crystal  symmetry  case  method  resistivity at 300 K [μΩ cm]  experimental value
Hf2 N1 Sn1  R3m  -  PBEsol  15.4  -
YCu3Ge  P4mm  -  r2SCAN  19.8  -
In1 Pd1 Pt1  C2/m  -  r2SCAN  7.8  -
Al3 Cu1 Rh2  P4/mmm  -  PBEsol  6.7  -
alpha-titanium  -  +1.5% equibiaxial strain in (101̄0)  r2SCAN  49.4  unstrained Ti (α hcp, P63/mmc): resistivity 42 μΩ cm
SrAgPdGe2  I-4m2  -  PBEsol  19.8  -
TiNbPt6  P4/mmm  on the lattice of TiNbRu6  r2SCAN  36.2  -
Mg1 Pt2 Sr1 Zr1  I4̄m2  lattice fixed to that of SrMgTiPt₂  PBEsol  53.4  -
C3 Mo1 Nb1 W1  Amm2  -  PBEsol  24.8  -
MoP (molybdenum phosphide)  P6̄m2  +4.5% [0001]/[112̄0] shear strain  r2SCAN  11.6  -
Ir1 Ni2 Sr2  Immm  -  r2SCAN  22.4  -
Ru2Cu  P63/mmc  -  PBEsol  19.0  -